DFT results

Q: What does r2SCAN+rVV10 give for polar orthorhombic (Pca21) ZrO2 with Ca on 3.12% of the cation sites and W on 3.12% of the cation sites (stress-free, one quasi-random Zr30CaWO64 cell)?
A: The effective number of nearest neighbors of Ca is 6.8, the average bond length l<sub>av</sub> of Ca is 2.301 Å, the effective number of nearest neighbors of Zr is 6.7, the average bond length l<sub>av</sub> of Zr is 2.144 Å, the effective number of nearest neighbors of W is 6.2 and the average bond length l<sub>av</sub> of W is 1.969 Å.

Q: What does r2SCAN meta-GGA give for an O atom (bonded to 3 In and 1 Zn; 3.93 Å from the defect) at interstitial H (charge -1; as a hydroxyl; nearest metals Zn at 2.5 Å, In at 2.5 Å, In at 2.7 Å, In at 2.8 Å and In at 3.0 Å) in amorphous indium gallium zinc oxide with an atomic ratio of In:Ga:Zn = 4:1:1 (remark: not checked against measurements; a learned potential made the glass; metals trap two of the electrons, and in HSE06 such forms are almost never as stable as charge +1; includes a lasting rearrangement of the glass; without the cell's charged background, about 0.2 eV higher per unit of positive charge; with the core hole its sign may differ)?
A: The initial-state O 1s core-level binding energy shift relative to the O average in the defect-free film is 0.10 eV and the ΔE<sub>B</sub>(O 1s, initial state) with respect to the same site in the defect-free cell is 0.08 eV.